RhCoNi2 (C2/m) was studied in SevenNet-l3i5 (machine-learned potential) (remark: without LO-TO splitting), where its ω_max(Γ) equals 328 cm-1.
Within WC, ScTaO4 (I-4m2) is found to have a theoretical minimum direct energy gap of 2.972 eV.
Within rev-vdW-DF2, β-Y2Si2O7 (C2/m) is found to have a theoretical minimum direct energy gap of 4.713 eV.
FePtNi2 (Pmm2) was studied in DFT (PBE), where its enthalpy of formation equals -0.11 eV/atom.
HfSi (Cmmm) (lattice fixed to that of TiSi) was studied in DFT (LDA), where its density of states within about 0.2 eV of the Fermi energy equals 0.308 states/eV per atom and its mean Fermi speed equals 7.274 10⁵ m/s.
SnCdSeTe (Pmm2) was studied in DFT (PBEsol), where its mass density equals 6.569 g/cc, its average nearest-neighbor distance equals 2.821 Å, its lattice constant a equals 4.340 Å, its lattice parameter b equals 5.755 Å, its cell length c equals 4.430 Å and its average nearest-neighbor distance at the 4-coordinate Cd site equals 2.848 Å.
Within PET-OMAD-S (machine-learned potential), Ge2Sb2STe4 (Cm) (remark: without LO-TO splitting) is found to have an ω_max(Γ) of 229 cm-1.
Co4InGa (P-6m2) was studied in DFT (LDA), where its density of states within about 0.2 eV of the Fermi energy equals 1.717 states/eV per atom, its near-EF spin polarization equals -60.24 % and its maximum atom-resolved spin moment equals 1.177 Bohr magnetons.